4-layer GaSe with AbbA BccB CbbC AccA stacking, stacking written from the bottom layer up, anion sites capitalized by HSE06 on r²SCAN+rVV10 geometries (remark: not checked against measurements) -> valence band maximum relative to the vacuum above (at 0.08 of the way from Γ to M) -5.724 eV, share of the valence band maximum on layer 1 from the bottom 14 %, share of the valence band maximum on layer 2 from the bottom 36 %, share of the valence band maximum on layer 3 from the bottom 36 %, share of the valence band maximum on layer 4 from the bottom 14 %, conduction band minimum relative to the vacuum above (at Γ) -3.595 eV
SnSSe/ZrS2 van der Waals bilayer in AbC AbC stacking, upper SnSSe layer with S facing ZrS2, Se facing vacuum and Sn in between, stacking sequence read from the bottom up, capital letters denote anions, lattice-matched by strain by r²SCAN+rVV10 (remark: not checked against measurements) -> valence band maximum relative to the vacuum above (at Γ) -6.273 eV, share of the valence band maximum on layer 1 from the bottom 0.00 %, share of the valence band maximum on layer 2 from the bottom 100 %, conduction band minimum relative to the vacuum above (at M) -5.113 eV, share of the conduction band minimum on layer 1 from the bottom 48 %, share of the conduction band minimum on layer 2 from the bottom 52 %
a bilayer of α-In2Se3-type Al2Se3 (fourfold side down) on α-In2Se3-type Al2Se3 (fourfold side up) in AcBbA BcCaB stacking, sites lettered from the bottom, anions in capitals by rev-vdW-DF2 with spin-orbit coupling (remark: not checked against measurements) -> valence band maximum relative to the vacuum above (at Γ) -6.568 eV, share of the valence band maximum on layer 1 from the bottom 99 %, share of the valence band maximum on layer 2 from the bottom 1 %, conduction band minimum relative to the vacuum above (at M) -5.099 eV, share of the conduction band minimum on layer 1 from the bottom 38 %, share of the conduction band minimum on layer 2 from the bottom 62 %
In2Se2Te monolayer, α-In2Se3 structure, selenium-indium-tellurium-indium-selenium from the bottom, relaxed from a polar start, tetrahedral metal below and octahedral metal above by LDA (remark: not checked against measurements; rough, as the gap is nearly or fully closed; another form is lower than the polar one) -> valence band maximum relative to the vacuum above -5.710 eV, conduction band minimum relative to the vacuum above -5.710 eV
parallel bilayer of H-WTe2 on GaS in AbbA CaC stacking, stacking sequence read from the bottom up, capital letters denote anions, lattice-matched by strain by rev-vdW-DF2 (remark: not checked against measurements) -> valence band maximum relative to the vacuum above -4.961 eV, conduction band minimum relative to the vacuum above -3.926 eV
a bilayer of GaSe-type In2SSe (S-In-In-Se from the bottom) on GaSe-type In2SSe (Se-In-In-S from the bottom) in AbbA BccB stacking, sites lettered from the bottom, anions in capitals by r²SCAN+rVV10 (remark: not checked against measurements) -> valence band maximum relative to the vacuum above (at 0.11 of the way from Γ to K) -6.056 eV, share of the valence band maximum on layer 1 from the bottom 53 %, share of the valence band maximum on layer 2 from the bottom 47 %, conduction band minimum relative to the vacuum above (at Γ) -4.366 eV, share of the conduction band minimum on layer 1 from the bottom 45 %, share of the conduction band minimum on layer 2 from the bottom 55 %
a bilayer of MoSiGeN4 (N-Si-N-Mo-N-Ge-N from the bottom) on MoSi2N4 in AbBcBbA BaAcAaB stacking, sites lettered from the bottom, anions in capitals, strained to a common lattice by LDA (remark: not checked against measurements) -> valence band maximum relative to the vacuum above -5.980 eV, conduction band minimum relative to the vacuum above -4.490 eV
parallel bilayer of GaSe-type AlS on GaS in AbbA BccB stacking, stacking sequence read from the bottom up, capital letters denote anions, lattice-matched by strain by HSE06 on r²SCAN+rVV10 geometries (remark: not checked against measurements) -> valence band maximum relative to the vacuum above (at 0.20 of the way from Γ to K) -6.533 eV, share of the valence band maximum on layer 1 from the bottom 56 %, share of the valence band maximum on layer 2 from the bottom 44 %, conduction band minimum relative to the vacuum above (at M) -3.953 eV, share of the conduction band minimum on layer 1 from the bottom 5 %, share of the conduction band minimum on layer 2 from the bottom 95 %
1L-SnS2 on polar 1L-Al2Se3 (α-In2Se3 type), 1×1/1×1 stack, matching strain applied to the polar layer, its 6-fold side facing SnS2 and its polarization P pointing away by optB86b-vdW (remark: not checked against measurements) -> valence band maximum relative to the vacuum above -6.474 eV, conduction band minimum relative to the vacuum above -5.394 eV
a bilayer of PtSSe (S-Pt-Se from the bottom) in AbC BaC stacking, sites lettered from the bottom, anions in capitals by optB86b-vdW (remark: not checked against measurements) -> valence band maximum relative to the vacuum above -5.060 eV, conduction band minimum relative to the vacuum above -4.328 eV
bilayer GaSe-structure Ga2SeTe in AbbA BaaB stacking with Te faces meeting at the interface (Se-Ga-Ga-Te below, Te-Ga-Ga-Se above), stacking written from the bottom layer up, anion sites capitalized by rev-vdW-DF2 (remark: not checked against measurements) -> valence band maximum relative to the vacuum above -5.596 eV, conduction band minimum relative to the vacuum above -4.632 eV
antiparallel bilayer of Sb2Te3 in AbCaB CbAcB stacking, stacking written from the bottom layer up, anion sites capitalized by HSE06 on r²SCAN+rVV10 geometries (remark: not checked against measurements) -> valence band maximum relative to the vacuum above (at 0.09 of the way from Γ to M) -4.953 eV, share of the valence band maximum on layer 1 from the bottom 50 %, share of the valence band maximum on layer 2 from the bottom 50 %, conduction band minimum relative to the vacuum above (at Γ) -4.162 eV, share of the conduction band minimum on layer 1 from the bottom 48 %, share of the conduction band minimum on layer 2 from the bottom 52 %